{"formula": "Lu3GeV7WO24", "sg": "P1", "xc": "DFT-HSE06", "max. atomic moment [μ_B]": 0.74, "magnetization [T]": 0.00, "magnetic energy difference ΔE = E_other − EFM (lowest-energy other order) [meV per magnetic atom]": -5}
{"formula": "NbAg3Se4", "sg": "P-43m", "xc": "DFT-HSE06", "calculated energy gap [eV]": 2.20}
{"formula": "Mn4GeAs", "sg": "P4mm", "xc": "DFT-r2SCAN", "density [g/cm^3]": 6.51, "formation energy ΔEcp relative to the most competing phases [meV per atom]": 6, "cohesive energy of the solid [eV per atom]": 3.55, "density of states at the Fermi level [per eV per atom]": 0.40}
{"formula": "Ga5Os2Si", "sg": "Pnnm", "xc": "DFT-r2SCAN", "cell volume per atom [Å3/atom]": 17.6}
{"formula": "AlBeMgAgTe4", "sg": "Pc", "case": "carriers: holes", "xc": "HSE06 with spin-orbit coupling where it matters, at 300 K", "m*_DOS,h (HSE06) [m0]": 0.58}
{"formula": "Na2Ti2O5", "sg": "Ima2", "case": "(011) surface", "xc": "DFT-r2SCAN", "E_surf [J/m²]": 0.97}
{"formula": "Zr2O2SeS", "sg": "P4/nmm", "xc": "DFT-HSE06", "calculated lowest direct bandgap [eV]": 1.35}
{"formula": "In8Ge6O28BP", "sg": "P1", "case": "(10-1) face", "xc": "DFT-r2SCAN", "E_surf [J/m²]": 1.15}
{"formula": "SrRu2Si2", "sg": "I4/mmm", "xc": "DFT-r2SCAN", "shear modulus G [GPa]": 68, "Young's modulus of elasticity [GPa]": 158}
{"formula": "RuCa6O8", "sg": "Fm-3m", "case": "neutral vacant O site (VO), O-rich", "xc": "DFT-r2SCAN", "formation energy [eV]": 4.99}
{"formula": "Sc8ZnMg3Se16", "sg": "R3m", "xc": "r2SCAN+rVV10", "density [g/cm^3]": 4.29, "formation energy ΔEcp relative to the most competing phases [meV per atom]": 6, "cohesive energy of the solid [eV per atom]": 4.78}
{"formula": "Cu2NiIn", "sg": "Cmcm", "case": "(001) surface, no spin", "xc": "DFT-r2SCAN", "work function [eV]": 4.69}